Simulation summary

We ran LDA on a 2D sheet of Bi2 S3 and found that its ionization potential is 6.1 eV. When a 2D sheet of Cd1 I2 is calculated with HSE06@PBE, the ionization potential is 6.9 eV. We ran MS2 on a 2D sheet of ordered Sn0.5Ge0.5Se and found that its ionization potential is 4.8 eV. When a sheet of Ge4NH4Cl is calculated with LDA (remark: doubtful), the ionization potential is 4.8 eV. When a sheet of SnPt3Se8 is calculated with LDA, the ionization potential is 5.8 eV. When a 2D sheet of ordered Mg0.5Hg0.5Cl2 is calculated with HSE06, the ionization potential is 8.4 eV. When a 2D sheet of Ge1 Sb2 Te4 is calculated with PBEsol, the ionization potential is 4.9 eV. When a 2D sheet of Bi2 Se3 is calculated with HSE06@PBE, the ionization potential is 6.3 eV. When a 2D sheet of As2 Te3 (biaxial in-plane strain ε = +1.2%) is calculated with r2SCAN, the ionization potential is 4.9 eV. When a 2D sheet of ordered In0.5Ga0.5S (biaxial in-plane strain ε = +2%) is calculated with PBE (remark: doubtful), the ionization potential is 6.2 eV. When a 2D sheet of Bi1 Cl3 is calculated with PBEsol, the ionization potential is 7.7 eV. We ran PBE+D3 on a 2D sheet of ordered Hg0.5Zn0.5Cl2 and found that its ionization potential is 7.4 eV. When a 2D sheet of In1 S1 is calculated with HSE06, the ionization potential is 7.0 eV. When a 2D sheet of Ge1 Se1 (uniaxially strained in-plane by -1%, normal to a shortest lattice vector) is calculated with HSE06, the ionization potential is 4.4 eV. When a 2D sheet of I1 Tl1 (biaxial in-plane strain ε = +3%) is calculated with LAK, the ionization potential is 5.6 eV. We ran PBE0@PBE on a 2D sheet of Pt1 S2 Se2 Sn1 (remark: doubtful) and found that its ionization potential is 6.4 eV.